formula; symmetry; experiment; theory; shear modulus [GPa]; elastic modulus (E) [GPa]; Poisson's ratio ν; crystal density [g/cc]; bulk modulus of elasticity [GPa]; elastic anisotropy index Aᵁ
GePS; Pnna, #52; -; r2SCAN+rVV10; 21.3; 51.8; 0.21; 3.34; 22.5; 3.3
RuRh2Pt; P4/mmm, #123; -; r2SCAN; 159; 404; 0.27; 14.8; 292; 0.23
Y6As5S; C2/m; -; r2SCAN; 59.1; 144; 0.22; 5.39; 84.2; 0.44
Bi3InSe6; P2_1/m, #11; -; r2SCAN+rVV10; 19.2; 47.5; 0.24; 7.10; 29.1; 0.65
tetragonal gadolinium disilicide; -; density = 6.19 g/cm³ (tetragonal); r2SCAN; 27.3; 74.3; 0.36; 6.08; 88.4; 1.5
Ba2PtSn3; Pmm2, #25; -; r2SCAN; 20.8; 53.8; 0.29; 6.89; 40.6; 0.54
LiErW2O8; P2/c, #13; -; r2SCAN; 39.9; 105; 0.32; 7.75; 88.5; 2.3
MnPt9Ga2; P4/mmm, #123; -; r2SCAN; 75.9; 205; 0.35; 18.1; 234; 0.36
CaLaIn6; P4/mmm, #123; -; r2SCAN; 26.4; 67.0; 0.27; 6.83; 48.2; 0.13
Zr2P; Pnma; -; r2SCAN; 62.2; 161; 0.29; 6.29; 122; 1.5
CsCl-type CaHg; -; -; r2SCAN; 23.0; 58.4; 0.27; 7.55; 42.1; 0.64
Dy5Mg24; I-43m, #217; -; r2SCAN; 23.9; 60.2; 0.26; 3.28; 41.9; 0.24